C2/m As2Te3(001) on P-31m Li2ZrF6(10-11) by r2SCAN+rVV10 with HSE06 band edges => valence-band offset (As2Te3 minus Li2ZrF6) 6.60 eV, conduction-band offset (As2Te3 minus Li2ZrF6) -1.72 eV
TaN (10-11) (P-62m)/Mo (110) (Im-3m) interface by r2SCAN+rVV10 => work of separation 4.00 J m⁻², d_min (film–substrate) 1.96 angstrom, contact potential difference Φ(TaN) − Φ(Mo) -0.62 eV
TeO2 (110) (P4_12_12)/NiSi2 (111) (Fm-3m) interface by r2SCAN+rVV10 (remark: this method missed its lab check) => static dielectric constant κ of the film's parent bulk crystal perpendicular to the interface 21.1, optical permittivity ε_opt of the film material (bulk crystal, along the film normal) 5.02
HfGe2 (010) (Cmcm)/Cs2S (100) (Pnma) interface by r2SCAN+rVV10 (remark: this method failed a lab check: work of separation) => work of separation 0.52 J m⁻²
crystalline W3TiC4/Al2O3 interface by r²SCAN (remark: a learned potential made the glass) => metal work function after separation from the dielectric 4.073 eV, ideal work of separation with unrelaxed surfaces 0.911 J m⁻²
I-42d CuInS2(103) on I-42d CuAlSe2(103), fit 4 by r2SCAN+rVV10 with dielectric-dependent hybrid r2SCAN band edges (remark: not checked against measurements) => valence-band offset (CuInS2 minus CuAlSe2) 0.14 eV, conduction-band offset (CuInS2 minus CuAlSe2) -1.26 eV
In0.3125Al0.6875P0.875Sb0.125/Ga0.625In0.375P heterojunction grown on GaAs(001) by HSE06 with spin–orbit coupling => conduction-band offset (Ga0.625In0.375P minus In0.3125Al0.6875P0.875Sb0.125) 0.135 eV, valence-band offset (In0.3125Al0.6875P0.875Sb0.125 minus Ga0.625In0.375P) 0.047 eV, calculated band gap of In0.3125Al0.6875P0.875Sb0.125 1.769 eV, calculated band gap of Ga0.625In0.375P 1.951 eV
Mo2GaC (0001) (P6_3/mmc)/ScTaO4 (110) (P2/c) interface by r2SCAN+rVV10 (remark: this method failed a lab check: work of separation) => work of separation 1.72 J m⁻²
Ag (001)/Hf-ended HfB2 (0001) by r2SCAN+rVV10 => work of separation 3.39 J m⁻², adhesion energy W_ad (capped at twice the metal's surface energy) 2.59 J m⁻², contact angle (CA) 0 deg, interface distance d_int 2.41 angstrom
InGaAs2 (001) covered by Ni2Ga3 by r2SCAN with HSE06 band edges (remark: this method failed its lab check) => n-type SBH -0.05 eV, p-type SBH 0.57 eV
crystalline Ta3ZrN4/Al2O3 interface, with 4.5 interfacial O atoms per nm² by r²SCAN (remark: a learned potential made the glass; this method failed its lab check) => WF_eff 4.727 eV
B substituting for Si at the type-B NiSi2(111)/Si(111) interface, 1.95×10¹⁴/cm² by r²SCAN (remark: a lone dopant may differ; an idealized interface; this method failed its lab check) => E_seg (from bulk Si) -0.16 eV, bulk-to-interface segregation energy ΔE_seg (NiSi2 bulk reference) -0.59 eV, solute partitioning energy from silicon into NiSi2 0.43 eV
In (001) (I4/mmm)/HfO2 (11-1) (P2_1/c) interface by r2SCAN+rVV10 => d_min (film–substrate) 2.18 angstrom, interface dipole Δ 0.01 eV
Ge/Si0.1875Ge0.78125Sn0.03125 on Ge(110) by HSE06 with spin–orbit coupling => conduction-band offset (Si0.1875Ge0.78125Sn0.03125 minus Ge) 0.012 eV, valence-band offset (Ge minus Si0.1875Ge0.78125Sn0.03125) 0.103 eV, calculated band gap of Ge 0.716 eV, calculated band gap of Si0.1875Ge0.78125Sn0.03125 0.831 eV
ThNi2 (10-11) (P6/mmm)/SiC (110) (F-43m) interface by r2SCAN+rVV10 with HSE06 band edges (remark: this method failed a lab check: a barrier's change between two metals on one substrate) => n-type SBH 0.65 eV, p-type SBH 1.58 eV
V3Cr/ZrO2 interface by r2SCAN with HSE06 band edges (remark: a learned potential made the glass; doubtful) => p-type SBH 4.001 eV
TmIn3 (100) (Pm-3m)/SrCO3 (101) (Pnma) interface by r2SCAN+rVV10 => d_min (film–substrate) 2.23 angstrom, interface dipole Δ 2.14 eV
NiSi2 (111) (Fm-3m)/RuSb2 (010) (Pnnm) interface by r2SCAN+rVV10 (remark: this method failed a lab check: work of separation) => work of separation 1.57 J m⁻²
SrWO4 (101) (I4_1/a)/InSe (0001) (P-6m2) interface by r2SCAN+rVV10 with HSE06 band edges => valence-band offset (SrWO4 minus InSe) -1.20 eV, conduction-band offset (SrWO4 minus InSe) 3.64 eV
HfC (100) (Fm-3m)/Cu2HgSiTe4 (001) (I-42m) interface by r2SCAN+rVV10 with HSE06 band edges (remark: this method failed a lab check: a barrier's change between two metals on one substrate) => n-type SBH 0.41 eV, p-type SBH 0.29 eV
β-Ga1.25Al0.75O3/β-Al1.25In0.5Ga0.25O3 heterojunction grown on β-Al1.25In0.5Ga0.25O3(001) by a dielectric-dependent hybrid with spin–orbit coupling => conduction-band offset (β-Al1.25In0.5Ga0.25O3 minus β-Ga1.25Al0.75O3) -0.115 eV, calculated band gap of β-Ga1.25Al0.75O3 5.608 eV, calculated band gap of β-Al1.25In0.5Ga0.25O3 5.581 eV
Co2MnSi (111) (Fm-3m)/TiSe2 (0001) (P-3m1) interface by r2SCAN+rVV10 => work of separation 1.96 J m⁻², d_min (film–substrate) 2.26 angstrom, contact potential difference Φ(Co2MnSi) − Φ(TiSe2) -1.32 eV
La_Ti substitutional defect at the interface between TiSi(010) and Si(110), 1.59×10¹⁴/cm² by r²SCAN (remark: a lone dopant may differ; an idealized interface; this method failed its lab check) => n-type Schottky barrier height 0.14 eV, barrier height for hole injection from the contact 0.64 eV
ZrS3/SnS van der Waals heterostructure by r2SCAN+rVV10 with HSE06 band edges => conduction-band offset (ZrS3 minus SnS) -1.517 eV
W0.25Mo0.75S2/WTe2 van der Waals heterostructure by r2SCAN+rVV10 => E_bind 17.75 meV/Å², vertical distance between the layers 3.641 angstrom, interface dipole Δ 0.117 eV
MgMoN2 (0001) (P6_3/mmc)/RbBr (100) (Fm-3m) interface by r2SCAN+rVV10 => work of separation 0.43 J m⁻², d_min (film–substrate) 2.59 angstrom, interface dipole Δ 2.31 eV
interstitial F at the SiO2/Si0.5Ge0.5(001) interface, 0.81×10¹⁴/cm² by r²SCAN (remark: another sort of site lies lower; includes band bending; an idealized interface; this method failed its lab check) => upward shift of the SiO2 band edges relative to those of Si0.5Ge0.5 caused by the dopant 0.26 eV
NiSi on BAs(110) by r²SCAN => interfacial energy 0.53 J m⁻²
Ga-for-Si substitution at the TiSi2(311)/Si(111) interface, TiSi2 in the C54 phase, 1.3×10¹⁴/cm² by r²SCAN (remark: an idealized interface; this method failed its lab check) => n-type Schottky barrier height 0.45 eV, barrier height for hole injection from the contact 0.33 eV
Mo0.75W0.25S2 on WTeSe by HSE06 with r2SCAN's spin-orbit shift => calculated band gap of WTeSe 1.493 eV, calculated band gap of Mo0.75W0.25S2 2.064 eV
Tl in the Au matrix (T = 450 K) by r²SCAN => free energy of grain boundary segregation -0.469 eV, E_seg at the most stable site -0.547 eV, solute misfit volume 6.895 Å3
ThNi2 (10-11) (P6/mmm)/RbH (100) (Fm-3m) interface by r2SCAN+rVV10 with HSE06 band edges (remark: this method failed a lab check: a barrier's change between two metals on one substrate) => n-type SBH 0.49 eV, p-type SBH 3.41 eV